DFT results

- reaction Ta(N(CH3)2)4(NH)* → Ta(N(CH3)2)3(NH)* + N(CH3)2* on N-terminated ε-TaN(10-11): rev-vdW-DF2 (remark: this method puts whole depositions too far uphill) ΔE_rxn (species adsorbed separately) -2.09 eV
- the reaction MoOF4* → MoF4* + O* on Mo(110) precovered with 8.0 O per nm², 1.12 nm² cell: RPBE//rev-vdW-DF2 (remark: this method puts whole depositions too far uphill; the layer rearranges into a higher form than its reference, and a lower one may exist) ΔE_rxn (species adsorbed separately) -0.65 eV
- bare Co(0001) slab, reaction Ru(tmm)(CO)3 → C7H5O3Ru* + H* (by C-H scission; Ru(tmm)(CO)3 = tricarbonyl(trimethylenemethane)ruthenium) at a full inhibitor layer of acetylacetone (enol) (bound by Hacac → C5H7O2* + ½ H2; 2.7 per nm²), 1.47 nm² supercell: rev-vdW-DF2//r²SCAN+rVV10 (remark: not checked against measurements; the inhibitors move aside, over an unknown barrier) E(adsorbed products) − E(separated reactants) 0.94 eV
- methylated amorphous SiO2 (a model of SiOCH), with 2.8 Si-CH3 and 1.4 OH per nm², carrying the product of O-H* + Ru(C6H6)(chd) → O-Ru(C6H6)(chd·H)*, reaction Ru(C6H6)(chd·H)* + H2 → RuH(C6H6)(chd·H)* + H* (with that H on an atom that held the fragment), 1.45 nm² supercell: optB88-vdW//r²SCAN+rVV10 (remark: not checked against measurements; a product has no bond to the surface, and might desorb; one patch of a glass that a learned potential made; other bonds change too; the slab may have a lower form) E(adsorbed products) − E(separated reactants) -0.31 eV